Simulation summary

DFT-r2SCAN gives In$_{3}$Sb (Pmm2) an average volume per atom of 27.8 Å^3/atom.